Computed values

* TaS2 (tantalum(IV) sulfide), two-dimensional crystal, bilayer, parallel stacking, S over Ta: r²SCAN+D3(BJ) near-Fermi-level density of states (DOS, window half-width ≈ 0.2 eV) 0.504 states/eV per atom, interlayer binding energy of the bilayer 0.413 J/m2